First-principles data

According to r2SCAN+rVV10, Sn2La5OSe (space group P4/mmm, tetragonal) has a 450 nm reflectance of 36 %, a 550 nm reflectance of 39 %, a 633 nm reflectance of 43 % and a 650 nm reflectance of 43 %. According to r2SCAN+rVV10, Y2TeS (space group R3m) has a 450 nm reflectance of 22 %, a 550 nm reflectance of 44 %, a 633 nm reflectance of 51 % and a 650 nm reflectance of 50 %. At the r2SCAN meta-GGA level, Sc2BiO2 (space group I4/mmm, tetragonal) shows a 450 nm reflectance of 32 %, a 550 nm reflectance of 33 %, a 633 nm reflectance of 25 % and a 650 nm reflectance of 23 %. According to r2SCAN meta-GGA, NbTi2N (space group R-3m, rhombohedral) has a 450 nm reflectance of 51 %, a 550 nm reflectance of 52 %, a 633 nm reflectance of 52 % and a 650 nm reflectance of 53 %.